Within PBEsol, a neutral S vacancy (site 3 of 8) in Cd3ZnS4 (Pm) (32-atom cell, from the pure elements) is found to have a formation enthalpy of 2.85 eV.

Within HSE06, Al_Pt in tetragonal TaPt2 (No. 139) (1 in 18) is found to have a DOS within ~0.4 eV of E_F of 0.274 states/eV per atom.

Within HSE06, In_Pd (11-fold site) in monoclinic Ca2Pd6Ga (No. 12) (1 in 24) is found to have a DOS within ~0.4 eV of E_F of 0.253 states/eV per atom.

Within PET-OMat-S (machine-learned potential), a (100)-oriented surface of tetragonal W3Mo (No. 139) (4.5 Å film) is found to have a γ_surf of 2.94 J m-2.

Within PBEsol, a (10-11)-oriented surface of rhombohedral Ag5Al2 (No. 166) (10.0 Å film) (remark: doubtful: the cells may differ in a second way, such as a distortion that only some of them made, so their differences needn't come from the stated change) is found to have a γ_surf of 1.08 J m-2.

Within r2SCAN, In substituting for Pd in Pd2NiTe4 (C2/m) (1 in 8) is found to have a lattice constant a of 13.03 angstrom, a b-axis lattice constant of 4.156 angstrom, a unit cell dimension c of 7.028 angstrom, a mean distance between the dopant and its 7 nearest neighbours of 2.926 angstrom and a ΔV_atom/V_atom of 2.351 %.

monoclinic YAgSnPbS4 (No. 10) was studied in PBEsol, where its K_0 equals 70 GPa.

A (0001)-oriented surface of rhombohedral MgAg3Ga3 (No. 148) (10.4 Å film) was studied in r2SCAN, where its average distance from each atom to its closest neighbor equals 2.683 angstrom, its height difference between the highest and lowest nuclei in the film equals 8.618 angstrom and its min. internuclear distance equals 2.602 angstrom.

Within r2SCAN, Mn_Cu in tetragonal Ta4CuGa (No. 97) (1 in 4) is found to have a substitution energy of 0.46 eV.

Within r2SCAN, a (100)-oriented surface of tetragonal BaAu2Sn2 (No. 129) (4.8 Å film) (remark: doubtful) is found to have a DOS within ~0.2 eV of E_F of 0.475 states/eV per atom.

Neutral V_Y (site 1 of 3) in tetragonal Y5InAl4 (No. 123) (40-atom cell, from the pure elements) was studied in LDA (remark: doubtful: it includes the strain energy of another functional's geometry), where its formation enthalpy equals 2.36 eV.

rhombohedral Cd8SeTe7 (No. 160) was studied in PBEsol, where its C13 equals 28.98 GPa, its C33 equals 68.94 GPa, its C44 equals 12.33 GPa and its VRH Poisson's ratio equals 0.349.